DFT results

1. Lu3As2S (P-3m1): DFT-r2SCAN room-temperature resistivity 18.4 μΩ-cm
2. Zr2AuC (P63/mmc): DFT-r2SCAN room-temperature resistivity 59.7 μΩ-cm
3. BaMgAu (#129): DFT-r2SCAN room-temperature resistivity 30.9 μΩ-cm
4. ordered Zr<sub>0.25</sub>Ti<sub>0.75</sub>Au (#99): DFT-PBEsol room-temperature resistivity 20.5 μΩ-cm
5. TiNi<sub>2</sub>Ga (#123): DFT-r2SCAN room-temperature resistivity 75.3 μΩ-cm
6. Mg<sub>3</sub>PtAl<sub>3</sub>Ge<sub>2</sub> (#189): DFT-PBEsol room-temperature resistivity 12.4 μΩ-cm
7. MoNi<sub>2</sub>Al (#123): DFT-r2SCAN room-temperature resistivity 21.1 μΩ-cm
8. MgPd5Te (P4/mmm): DFT-PBEsol room-temperature resistivity 17.5 μΩ-cm
9. VTaP2 (P-3m1), on the lattice of VWP2: DFT-r2SCAN room-temperature resistivity 26.1 μΩ-cm
10. HfNb<sub>3</sub>CN<sub>3</sub> (#156): DFT-PBEsol room-temperature resistivity 38.0 μΩ-cm
11. CoGeSi (#216): DFT-PBEsol room-temperature resistivity 16.1 μΩ-cm
12. MoNbNi (#46): DFT-r2SCAN room-temperature resistivity 64.5 μΩ-cm